DFT results

- underdense amorphous InGaZnO4 of density 5.24 g/cm³, O atom (bonded to 2 In and 1 Ga at 1.84 to 2.19 Å), defect-free, quenched sample 8: LAK on r2SCAN geometries (remark: such values missed their lab check; a learned potential made the glass) ¹⁷O QCC (C_Q) 4.20 MHz